Ba2Cu2ZrS5 (C2/m), electrons; HSE06+SOC; Seebeck coefficient (1e+18 cm⁻³ doping, 600 K) -577 μV/K; Seebeck coefficient (1e+19 cm⁻³ doping, 600 K) -380 μV/K; Seebeck coefficient (1e+20 cm⁻³ doping, 600 K) -198 μV/K; Seebeck coefficient (1e+21 cm⁻³ doping, 600 K) -54 μV/K
rock-salt NdN, electrons as charge carriers; r2SCAN+SOC (remark: The undoped crystal's own electrons and holes change the coefficient by 10 μV/K or more up to 10¹⁸ per cm³ at 300 K, up to 10¹⁹ at 600 K and up to 10²⁰ at 900 K, and the second set's often at heavier doping and lower temperature too. Those values hang on the gap, and on giving electrons and holes the same relaxation time. r2SCAN usually makes a gap too narrow. In the DFT code and without spin-orbit coupling, HSE06 gives these bands a gap of 0.58 eV); Seebeck coefficient (1e+18 cm⁻³ doping, 600 K) -62 μV/K; Seebeck coefficient (1e+19 cm⁻³ doping, 600 K) -102 μV/K; Seebeck coefficient (1e+20 cm⁻³ doping, 600 K) -111 μV/K